Crystal  Space group  Case  Method  Remark  Result
HfZrBi  I4/mmm  -  HSE06  without LO-TO splitting  highest-frequency Γ mode without LO–TO splitting 261 cm-1
Cu2Ru  No. 63  -  GGA-PBEsol  -  bulk elastic modulus 206 GPa
HfZn2O4  No. 12  -0.5% (010) biaxial strain  HSE06+BSE  -  refractive index at 589 nm including excitonic effects 2.048
BiY3Se6  Pm  -  HSE06+D3(BJ)  -  calculated E_g 2.1 eV